{"compound": "LaNiBN (100) surface", "space_group": "P4/nmm, tetragonal", "system": "5.6 Å thick layer", "method": "DFT-PBE", "density of states within about 0.2 eV of the Fermi energy [states/eV per atom]": 0.527}
{"compound": "orthorhombic nickel germanide (100) surface", "system": "5.3 Å thick layer", "method": "DFT-PBEsol", "remark": "doubtful", "density of states within about 0.2 eV of the Fermi energy [states/eV per atom]": 0.526}
{"compound": "niobium nitride (NbN)", "system": "(10-10) thin film, ≈8 Å thick, Nb → Ta substitution at the outermost Nb sites", "method": "rev-vdW-DF2", "density of states within about 0.2 eV of the Fermi energy [states/eV per atom]": 0.477}
{"compound": "Sc2SeTe2", "space_group": "R-3m, rhombohedral", "method": "LDA (VWN)", "density of states within about 0.2 eV of the Fermi energy [states/eV per atom]": 0.134}
{"compound": "ordered Sn0.25Ge0.75", "space_group": "R3m, rhombohedral", "method": "DFT-PBEsol", "density of states within about 0.2 eV of the Fermi energy [states/eV per atom]": 0.085}
{"compound": "CrPtTe2 (11-20) surface", "space_group": "P-3m1, trigonal", "system": "6.2 Å thick layer", "method": "DFT-PBEsol", "density of states within about 0.2 eV of the Fermi energy [states/eV per atom]": 0.658, "maximum local spin moment [μ_B]": 3.167}
{"compound": "B20 manganese monosilicide (001) surface", "space_group": "P213, cubic", "system": "4.5 Å thick layer", "method": "BLYP", "density of states within about 0.2 eV of the Fermi energy [states/eV per atom]": 0.644, "near-EF spin polarization [%]": -24.81, "maximum local spin moment [μ_B]": 2.879}
{"compound": "MnBiInTe4", "space_group": "R3m, rhombohedral", "method": "PBE+D3(BJ)", "density of states within about 0.2 eV of the Fermi energy [states/eV per atom]": 0.405, "near-EF spin polarization [%]": 10.69, "maximum local spin moment [μ_B]": 4.038}
{"compound": "YAgSb2 (100) surface", "space_group": "P4/nmm, tetragonal", "system": "6.4 Å thick layer", "method": "DFT-PBEsol", "remark": "doubtful", "density of states within about 0.2 eV of the Fermi energy [states/eV per atom]": 0.483}
{"compound": "AgCuSn (001) surface", "space_group": "I4/mmm, tetragonal", "system": "18.9 Å thick layer", "method": "DFT (LDA)", "density of states within about 0.2 eV of the Fermi energy [states/eV per atom]": 0.321}
{"compound": "hcp titanium (0001) surface", "system": "4.6 Å thick layer", "method": "SCAN", "density of states within about 0.2 eV of the Fermi energy [states/eV per atom]": 1.991}
{"compound": "VFe2Co", "space_group": "P4/mmm", "system": "(110) surface, 8.1 Å film", "method": "PW91", "remark": "doubtful", "density of states within about 0.2 eV of the Fermi energy [states/eV per atom]": 0.974, "near-EF spin polarization [%]": -54.91, "maximum local spin moment [μ_B]": 2.275}
{"compound": "TiMoPt2Ni2 (010) surface", "space_group": "Cm, monoclinic", "system": "5.5 Å thick layer", "method": "DFT-r2SCAN", "density of states within about 0.2 eV of the Fermi energy [states/eV per atom]": 0.875}
{"compound": "CoCu", "space_group": "P-6m2", "system": "(11-20) surface, 8.6 Å film", "method": "DFT-PBEsol", "density of states within about 0.2 eV of the Fermi energy [states/eV per atom]": 1.096, "near-EF spin polarization [%]": -66.06, "maximum local spin moment [μ_B]": 1.851}
{"compound": "MoCo2B4 (001) surface", "space_group": "Immm, orthorhombic", "system": "18.5 Å thick layer", "method": "DFT-r2SCAN", "density of states within about 0.2 eV of the Fermi energy [states/eV per atom]": 0.318}
{"compound": "nickel monosilicide (NiSi)", "space_group": "Pmmn, orthorhombic", "system": "(010)-oriented surface, 4.9 Å thick layer", "method": "DFT-r2SCAN", "density of states within about 0.2 eV of the Fermi energy [states/eV per atom]": 0.514}